Calculated properties

CdTe(001)/Sr interface by r2SCAN -> interface energy -3.43 J/m²
Si(111)/Ti2Ga3 interface by r2SCAN -> interface energy 0.56 J/m²
InP(110)/V interface by r2SCAN -> interface energy -0.75 J/m²
Si(110)/Ru2Si interface, with segregated Er by r2SCAN -> interface energy -0.78 J/m²
MgAu on ZnO(10-10) by r2SCAN -> interface energy -2.21 J/m²
HfGe2 on c-BN(110) by r2SCAN -> interface energy 2.63 J/m²
Si(100)/NbC interface by r2SCAN -> interface energy 1.00 J/m²
AlGaN2(10-10)/La2Sb interface by r2SCAN -> interface energy 0.24 J/m²
AlP(001)/NiGe interface by r2SCAN -> interface energy 1.23 J/m²
AlN(0001)/ScSi interface by r2SCAN -> interface energy 1.92 J/m²
6H-SiC(0001)/Rh2Si interface by r2SCAN -> interface energy 1.33 J/m²
Os on BAs(110) by r2SCAN -> interface energy 2.00 J/m²
4H-SiC(0001)/PdSi interface by r2SCAN -> interface energy 1.52 J/m²
InGaAs2(110)/TaGe2 interface by r2SCAN -> interface energy 1.00 J/m²
Si(100)/NiSi interface, with segregated C by r2SCAN -> interface energy 1.44 J/m²
ZnO(000-1)/Pd2Ga interface by r2SCAN -> interface energy 1.34 J/m²